Calculated properties

Q: What does ωB97M-V/SMD//B3LYP-D4 give for the attack of OH⁻, accompanied by N(CH3)4⁺, that cleaves the Si–O bond of SiF3-OSiH3 (a molecular model of SiO2) in water (explicit solvation by 3 extra waters, 1 molar etchant in preassociated form, associative channel) (remark: this method missed its lab check)?
A: The electronic energy of the fourth transition state (Si–O bond breaking) with respect to the isolated reactants is -104.3 kJ mol⁻¹ and the electronic energy of the post-reactive complex measured from the reactants at infinite separation is -151.4 kJ mol⁻¹.